PBEsol predicts that the (11-20) surface of CNb2S MAX phase (4.9 Å slab) has an average nearest-neighbor distance ⟨dNN⟩ of 2.221 Å, a film thickness (nucleus to nucleus) of 3.801 Å and a smallest interatomic separation of 2.111 Å.
PBE+D3(BJ) predicts that a 2D sheet of ordered In0.5Ga0.5S0.75Te0.25 in Cm (1 layer thick) has an average nearest-neighbor distance ⟨dNN⟩ of 2.460 Å, a separation of the outermost nuclei along the surface normal of 5.691 Å, a lattice parameter a of 3.863 Å and a length of lattice vector b of 13.25 Å.
PBEsol gives the (101) surface of CoNiSi4 in P4/mmm (6.2 Å slab) an average nearest-neighbor distance ⟨dNN⟩ of 2.275 Å, a film thickness (nucleus to nucleus) of 4.447 Å and a smallest interatomic separation of 2.253 Å.
PBEsol gives the (001) surface of Si6Ta2W in C222 (6.5 Å slab) an average nearest-neighbor distance ⟨dNN⟩ of 2.561 Å, a film thickness (nucleus to nucleus) of 4.477 Å and a smallest interatomic separation of 2.522 Å.
PBE+D3(BJ) predicts that a 2D sheet of I8MgPb3 in P2/m (1 layer thick) has an average nearest-neighbor distance ⟨dNN⟩ of 3.108 Å, a separation of the outermost nuclei along the surface normal of 3.917 Å, a lattice parameter a of 4.408 Å and a length of lattice vector b of 15.59 Å.
PBE gives the (110) surface of CNV2 in P4/mmm (6.2 Å slab) an average nearest-neighbor distance ⟨dNN⟩ of 2.002 Å, a film thickness (nucleus to nucleus) of 4.358 Å and a smallest interatomic separation of 1.914 Å.
PBE gives the (100) surface of N2TiVW2 in Imm2 (8.4 Å slab) an average nearest-neighbor distance ⟨dNN⟩ of 2.058 Å, a film thickness (nucleus to nucleus) of 6.838 Å and a smallest interatomic separation of 1.979 Å.
PBE predicts that the (0001) surface of FeCo2 in P-3m1 (18.5 Å film) has an average nearest-neighbor distance ⟨dNN⟩ of 2.495 Å, a film thickness (nucleus to nucleus) of 16.44 Å and a smallest interatomic separation of 2.479 Å.
PBE+D3(BJ) predicts that a 2D sheet of S2Se2SnV in Pm (1 layer thick) has an average nearest-neighbor distance ⟨dNN⟩ of 2.453 Å, a separation of the outermost nuclei along the surface normal of 2.991 Å, a lattice parameter a of 3.462 Å and a length of lattice vector b of 6.469 Å.
PBEsol predicts that the (100) surface of ordered W0.5Mo0.5 in Cmmm (7.9 Å slab) has an average nearest-neighbor distance ⟨dNN⟩ of 2.640 Å, a film thickness (nucleus to nucleus) of 6.011 Å and a smallest interatomic separation of 2.614 Å.
PBEsol predicts that the (001) surface of CoB in Pnma (7.8 Å film) has an average nearest-neighbor distance ⟨dNN⟩ of 1.908 Å, a film thickness (nucleus to nucleus) of 6.581 Å and a smallest interatomic separation of 1.736 Å.
PBE gives the (100) surface of α-cristobalite silica in P41212 (5.1 Å slab) an average nearest-neighbor distance ⟨dNN⟩ of 1.647 Å, a film thickness (nucleus to nucleus) of 2.171 Å and a smallest interatomic separation of 1.634 Å.
PBEsol gives the (11-20) surface of strontium subnitride (Sr2N) in R-3m (5.7 Å slab) an average nearest-neighbor distance ⟨dNN⟩ of 2.366 Å, a film thickness (nucleus to nucleus) of 3.799 Å and a smallest interatomic separation of 2.308 Å.
PBEsol gives the (100) surface of AlBN2 in Pmn21 (7.1 Å slab) an average nearest-neighbor distance ⟨dNN⟩ of 1.601 Å, a film thickness (nucleus to nucleus) of 5.998 Å and a smallest interatomic separation of 1.430 Å.
PBEsol predicts that the (11-20) surface of ordered Cd0.5Zn0.5O in R3m (5.0 Å slab) has an average nearest-neighbor distance ⟨dNN⟩ of 1.947 Å, a film thickness (nucleus to nucleus) of 3.626 Å and a smallest interatomic separation of 1.852 Å.
PBE+D3(BJ) gives a 2D sheet of ordered Hf0.5Zr0.5STe in Pm (2-layer-thick film) an average nearest-neighbor distance ⟨dNN⟩ of 2.648 Å, a separation of the outermost nuclei along the surface normal of 9.514 Å and an average layer-to-layer distance of 6.259 Å.
PBE predicts that the (10-10) surface of BCFe in P63mc (4.7 Å slab) has an average nearest-neighbor distance ⟨dNN⟩ of 1.686 Å, a film thickness (nucleus to nucleus) of 3.124 Å and a smallest interatomic separation of 1.461 Å.
LDA predicts that the (010) surface of tantalum pentoxide (Ta2O5) in Cmmm (12.9 Å slab) has an average nearest-neighbor distance ⟨dNN⟩ of 1.918 Å, a film thickness (nucleus to nucleus) of 10.94 Å and a smallest interatomic separation of 1.870 Å.
PBE+D3(BJ) gives a sheet of AuAlSe2 in Pmn21 (4 layers) an average nearest-neighbor distance ⟨dNN⟩ of 2.449 Å, a separation of the outermost nuclei along the surface normal of 19.66 Å and an average layer-to-layer distance of 5.427 Å.
PBE gives the (110) surface of MnPdNiAl in P4mm (8.3 Å film) an average nearest-neighbor distance ⟨dNN⟩ of 2.490 Å, a film thickness (nucleus to nucleus) of 6.493 Å and a smallest interatomic separation of 2.386 Å.
PBEsol gives a (001) slab of cobalt monophosphide (CoP) (approx. thickness 11 Å, B instead of the outermost P) an average nearest-neighbor distance ⟨dNN⟩ of 2.123 Å and a first-neighbor distance from a substitutional site to the film's host atoms of 1.993 Å.
PBEsol gives the (100) surface of rutile titanium dioxide in P42/mnm (4.6 Å slab) an average nearest-neighbor distance ⟨dNN⟩ of 1.816 Å, a film thickness (nucleus to nucleus) of 4.092 Å and a smallest interatomic separation of 1.807 Å.
PBE predicts that the (11-20) surface of FePd in R-3m (8.1 Å slab) has an average nearest-neighbor distance ⟨dNN⟩ of 2.570 Å, a film thickness (nucleus to nucleus) of 6.827 Å and a smallest interatomic separation of 2.453 Å.
r2SCAN gives the (010) surface of GaAl2AsSb2 in Imm2 (12.7 Å film) an average nearest-neighbor distance ⟨dNN⟩ of 2.531 Å, a film thickness (nucleus to nucleus) of 11.12 Å and a smallest interatomic separation of 2.432 Å.
PBEsol predicts that the (110) surface of ordered NiGe0.5Si0.5 in Pmm2 (9.0 Å slab) has an average nearest-neighbor distance ⟨dNN⟩ of 2.317 Å, a film thickness (nucleus to nucleus) of 7.099 Å and a smallest interatomic separation of 2.264 Å.
PBEsol predicts that the (100) surface of CGe2Si2Sn in Imm2 (5.4 Å slab) has an average nearest-neighbor distance ⟨dNN⟩ of 2.169 Å, a film thickness (nucleus to nucleus) of 4.813 Å and a smallest interatomic separation of 1.416 Å.
PBEsol gives a 2D sheet of Ga4In2S3Se3 an average nearest-neighbor distance ⟨dNN⟩ of 2.414 Å, a separation of the outermost nuclei along the surface normal of 4.972 Å, a lattice parameter a of 3.748 Å, a length of lattice vector b of 19.49 Å, a mean interatomic distance between indium and its 4 nearest neighbouring atoms of 2.551 Å and a mean interatomic distance between gallium and its 4 nearest neighbouring atoms of 2.454 Å.
PBE gives the (001) surface of MnP-type NiSi in Pnma (5.6 Å film) an average nearest-neighbor distance ⟨dNN⟩ of 2.251 Å, a film thickness (nucleus to nucleus) of 4.047 Å and a smallest interatomic separation of 2.230 Å.
PBEsol gives a (11-20) film of In2PSb (about 9 Å thick ({110} on the underlying cubic axes), with As for the outermost Sb) an average nearest-neighbor distance ⟨dNN⟩ of 2.590 Å, a separation of the outermost nuclei along the surface normal of 7.199 Å and a first-neighbor distance from a substitutional site to the film's host atoms of 2.632 Å.
PBE predicts that the (11-20) surface of AsO6PbSb in P312 (10.4 Å slab) has an average nearest-neighbor distance ⟨dNN⟩ of 1.928 Å, a film thickness (nucleus to nucleus) of 10.20 Å and a smallest interatomic separation of 1.709 Å.
PBE+D3(BJ) predicts that a sheet of ZrMoS4 in Pmma (2 layers) has an average nearest-neighbor distance ⟨dNN⟩ of 2.446 Å, a separation of the outermost nuclei along the surface normal of 9.179 Å and an average layer-to-layer distance of 5.968 Å.
r2SCAN+D3(BJ) gives a 2D sheet of 2H-SSeW (4-layer-thick film) an average nearest-neighbor distance ⟨dNN⟩ of 2.449 Å, a separation of the outermost nuclei along the surface normal of 22.37 Å and an average layer-to-layer distance of 6.380 Å.